Formula & Symmetry & System & Theory & Remark & Result \\
\hline
trigonal Ta$_{4}$Nb$_{2}$C$_{3}$ & P3m1 & - & rev-vdW-DF2 & - & density of electronic states g(E) within roughly 0.2 eV on either side of the Fermi level 0.256 states/eV per atom \\
tetragonal WMoSn & I4/mmm & +1% biaxial strain parallel to (001) & HSE & - & density of electronic states g(E) within roughly 0.2 eV on either side of the Fermi level 0.231 states/eV per atom; total energy per atom referenced to zero strain 4.180 meV atom⁻¹; mean biaxial stress (tension positive) 3.668 GPa \\
cubic Ta$_{2}$NbRu & Fm-3m & - & rMS-RPBEl & - & density of electronic states g(E) within roughly 0.2 eV on either side of the Fermi level 0.626 states/eV per atom; average Fermi velocity 4.802 10⁵ m/s \\
TaNb2 & Cmmm & - & HSE & - & density of electronic states g(E) within roughly 0.2 eV on either side of the Fermi level 1.115 states/eV per atom \\
hexagonal NaRh$_{3}$B & P6/mmm & - & DFT-LDA & doubtful & density of electronic states g(E) within roughly 0.2 eV on either side of the Fermi level 1.015 states/eV per atom \\
orthorhombic AgCu$_{2}$Sn & Amm2 & - & SOGGA & - & density of electronic states g(E) within roughly 0.2 eV on either side of the Fermi level 0.259 states/eV per atom \\
alpha-WP$_{2}$ & - & +3% biaxial (100) strain at constant perpendicular cell length & r2SCAN+SOC & - & density of electronic states g(E) within roughly 0.2 eV on either side of the Fermi level 0.285 states/eV per atom \\
cubic Mo$_{3}$Sb & Pm-3n & - & r2SCAN+SOC & - & density of electronic states g(E) within roughly 0.2 eV on either side of the Fermi level 0.569 states/eV per atom \\
cubic ZrFeRhGa & F-43m & +0.75% biaxial strain parallel to (001) & GGA-PBEsol & - & density of electronic states g(E) within roughly 0.2 eV on either side of the Fermi level 0.166 states/eV per atom; average Fermi velocity 2.811 10⁵ m/s; total energy per atom referenced to zero strain 1.630 meV atom⁻¹; mean biaxial stress (tension positive) 2.422 GPa \\
tetragonal Mg$_{5}$Ni & P4/mmm & - & GGA-PBEsol & - & density of electronic states g(E) within roughly 0.2 eV on either side of the Fermi level 0.437 states/eV per atom \\
orthorhombic La$_{2}$InSn$_{3}$Al$_{4}$ & Amm2 & - & GGA-PBEsol & doubtful & density of electronic states g(E) within roughly 0.2 eV on either side of the Fermi level 0.548 states/eV per atom \\
tetragonal LiZrIn$_{6}$ & P4/mmm & - & r²SCAN & - & density of electronic states g(E) within roughly 0.2 eV on either side of the Fermi level 0.356 states/eV per atom \\